Computed values

Crystal & System & Functional & Remark & Result \\
\hline
otherwise adsorbate-free Si(001)-(2×1) & reaction SiH2Cl* → SiH2* + Cl* (decomposition of an adsorbed fragment; the group's Cl moves to a surface Si atom that is three or more bonds from its site, and its Si atom bonds to a surface Si atom that is two bonds from its site) at the two atoms of one dimer (Si-SiH2Cl and Si-Cl), 2.36 nm² cell & r2SCAN+rVV10 & a state with two lone dangling bonds may have a lower, spin-polarized form & ZPE contribution to the reaction energy ΔE 0.00 eV \\
otherwise clean Si(001)-2×1 & reaction H* + H* → H2(g) (recombinative desorption) at facing atoms of two dimer rows (Si-H and Ge-H), 2.36 nm² cell & r2SCAN+rVV10 & a bare dimer is flat rather than buckled in some state; a state with two lone dangling bonds may have a lower, spin-polarized form & ΔE_ZPE of the reaction, with the products at infinite separation -0.15 eV \\